Calculated properties

crystal	symmetry	method	lowest optical phonon at the zone centre (negative if imaginary) [cm⁻¹]	mean lattice thermal conductivity at 300 K [W/(m K)]	lattice thermal conductivity across the c axis at 300 K [W/(m K)]	lattice thermal conductivity along the c axis at 300 K [W/(m K)]	mean lattice thermal conductivity at 300 K with a single isotope of each element [W/(m K)]
rhombohedral Y2Se3	R-3c, #167	r²SCAN	64.81	3.805	3.275	4.864	3.851